DFT results

Q: What does perturbation theory (r2SCAN) give for orthorhombic Ca₅Sb₂Te₂ (Cmce)?
A: The ion-clamped dielectric constant passed to AMSET is 8.3.

Q: What does perturbation theory (r2SCAN) give for monoclinic Te₅S (C2) (temperature: 900, bands: hse06, carriers: electrons, doping: 19)?
A: The ion-clamped dielectric constant passed to AMSET is 21.2.

Task: estimate the perturbation theory (r2SCAN) result for monoclinic NbTeI₃ (P2/c) (temperature: 600, bands: hse06, carriers: electrons, doping: 19).
Answer: ion-clamped dielectric constant passed to AMSET 7.7

Task: estimate the perturbation theory (r2SCAN) result for orthorhombic InS (Pnnm) (temperature: 300, bands: hse06, carriers: electrons, doping: 19).
Answer: ion-clamped dielectric constant passed to AMSET 7.8

Task: estimate the perturbation theory (r2SCAN) result for rhombohedral InGe₂SbTe₆ (R3) (temperature: 600, bands: hse06, carriers: holes, doping: 19).
Answer: ion-clamped dielectric constant passed to AMSET 14.7

Task: estimate the perturbation theory (r2SCAN) result for orthorhombic GaRa₃N₃ (Pnma) (temperature: 900, bands: hse06, carriers: electrons, doping: 19).
Answer: ion-clamped dielectric constant passed to AMSET 6.9

Task: estimate the perturbation theory (r2SCAN) result for monoclinic HgTe₆ (C2) (temperature: 300, bands: hse06, carriers: holes, doping: 19).
Answer: ion-clamped dielectric constant passed to AMSET 25.4

Q: What does perturbation theory (r2SCAN) give for tetragonal Al₃InSb₄ (I4̄2m) (temperature: 600, bands: hse06, carriers: electrons, doping: 19)?
A: The ion-clamped dielectric constant passed to AMSET is 11.1.

Q: What does perturbation theory (r2SCAN) give for orthorhombic BiBaK (Pnma) (temperature: 600, bands: hse06, carriers: electrons, doping: 19)?
A: The ion-clamped dielectric constant passed to AMSET is 8.4.

Task: estimate the perturbation theory (r2SCAN) result for beta-BiAsO₄ (temperature: 900, bands: hse06, carriers: electrons, doping: 19).
Answer: ion-clamped dielectric constant passed to AMSET 5.0

Q: What does perturbation theory (r2SCAN) give for cubic Ag₃Ge₅P₆ (I4̄3m) (temperature: 900, bands: hse06, carriers: electrons, doping: 19)?
A: The ion-clamped dielectric constant passed to AMSET is 15.9.

Task: estimate the perturbation theory (r2SCAN) result for cubic Ag₃Ge₂Si₃P₆ (I4̄3m) (temperature: 900, bands: hse06, carriers: holes, doping: 19).
Answer: ion-clamped dielectric constant passed to AMSET 16.0

Task: estimate the perturbation theory (r2SCAN) result for Lu2Sc2C3 (I213) (temperature: 600, bands: hse06, carriers: holes, doping: 19).
Answer: ion-clamped dielectric constant passed to AMSET 14.9

Task: estimate the perturbation theory (r2SCAN) result for monoclinic ZnCdSb₃As (P2₁/c).
Answer: ion-clamped dielectric constant passed to AMSET 13.3

Q: What does perturbation theory (r2SCAN) give for orthorhombic Ta₂Au₃Cu₃Se₈ (C222)?
A: The ion-clamped dielectric constant passed to AMSET is 7.0.

Q: What does perturbation theory (r2SCAN) give for orthorhombic C (Immm)?
A: The ion-clamped dielectric constant passed to AMSET is 5.3.

Q: What does perturbation theory (r2SCAN) give for tetragonal PdBa₄As₂ (I4̄2d) (temperature: 600, bands: hse06, carriers: electrons, doping: 19)?
A: The ion-clamped dielectric constant passed to AMSET is 11.5.

Task: estimate the perturbation theory (r2SCAN) result for GaSe3 (P-1) (temperature: 900, bands: hse06, carriers: holes, doping: 19).
Answer: ion-clamped dielectric constant passed to AMSET 6.8

Q: What does perturbation theory (r2SCAN) give for high-pressure δ-V₂O₅ (temperature: 900, bands: hse06, carriers: electrons, doping: 19)?
A: The ion-clamped dielectric constant passed to AMSET is 8.1.

Q: What does perturbation theory (r2SCAN) give for orthorhombic YGeTe₃ (Cmc2₁) (temperature: 900, bands: hse06, carriers: holes, doping: 19)?
A: The ion-clamped dielectric constant passed to AMSET is 8.5.

Q: What does perturbation theory (r2SCAN) give for monoclinic Cd₂YBaLi₂NaSb₄ (P2₁/m) (temperature: 600, bands: hse06, carriers: electrons, doping: 19)?
A: The ion-clamped dielectric constant passed to AMSET is 12.7.

Task: estimate the perturbation theory (r2SCAN) result for Bi2Nb3Te5 (I-43m) (temperature: 600, bands: hse06, carriers: holes, doping: 19).
Answer: ion-clamped dielectric constant passed to AMSET 24.6

Q: What does perturbation theory (r2SCAN) give for rhombohedral BiRh₃NiY₄Te₃ (R3m) (temperature: 600, bands: hse06, carriers: holes, doping: 19)?
A: The ion-clamped dielectric constant passed to AMSET is 16.6.

Q: What does perturbation theory (r2SCAN) give for tetragonal CuBiOSe (P4/nmm) (temperature: 600, bands: hse06, carriers: holes, doping: 19)?
A: The ion-clamped dielectric constant passed to AMSET is 12.6.

Task: estimate the perturbation theory (r2SCAN) result for tetragonal HgCuAgSiTe₄ (I4̄) (temperature: 600, bands: hse06, carriers: holes, doping: 19).
Answer: ion-clamped dielectric constant passed to AMSET 12.0

Q: What does perturbation theory (r2SCAN) give for monoclinic HfCuTlTe₃ (P2₁/m) (temperature: 600, bands: hse06, carriers: electrons, doping: 19)?
A: The ion-clamped dielectric constant passed to AMSET is 13.0.

Q: What does perturbation theory (r2SCAN) give for monoclinic Ga₂Se₃?
A: The ion-clamped dielectric constant passed to AMSET is 6.9.

Task: estimate the perturbation theory (r2SCAN) result for monoclinic Cu₂SiTe₃ (Cc) (temperature: 900, bands: hse06, carriers: electrons, doping: 19).
Answer: ion-clamped dielectric constant passed to AMSET 14.6

Task: estimate the perturbation theory (r2SCAN) result for orthorhombic ZnSr₂As₂ (Ibam) (temperature: 600, bands: hse06, carriers: holes, doping: 19).
Answer: ion-clamped dielectric constant passed to AMSET 8.7

Q: What does perturbation theory (r2SCAN) give for rhombohedral In₇Tl₆KS₁₄ (R3̄) (temperature: 600, bands: hse06, carriers: electrons, doping: 19)?
A: The ion-clamped dielectric constant passed to AMSET is 8.3.

Task: estimate the perturbation theory (r2SCAN) result for rutile ZnF₂ (temperature: 900, bands: hse06, carriers: holes, doping: 19).
Answer: ion-clamped dielectric constant passed to AMSET 2.4

Q: What does perturbation theory (r2SCAN) give for BaLaThCu3Bi4 (Cc) (temperature: 300, bands: hse06, carriers: holes, doping: 19)?
A: The ion-clamped dielectric constant passed to AMSET is 25.9.